Q: What does non-SCC DFTB (tight binding) give for α-quartz silica (space group P3221, No. 154) ([1-100]–[0001] shear strain: +2.25%)?
A: The lowest zone-center optical phonon frequency (negative if imaginary) is 107.6 1/cm.

Task: estimate the PET-OMat-S (machine-learned potential) result for TaPt3Zn2 (space group P4/mmm, No. 123).
Answer: lowest zone-center optical phonon frequency (negative if imaginary) 54.49 1/cm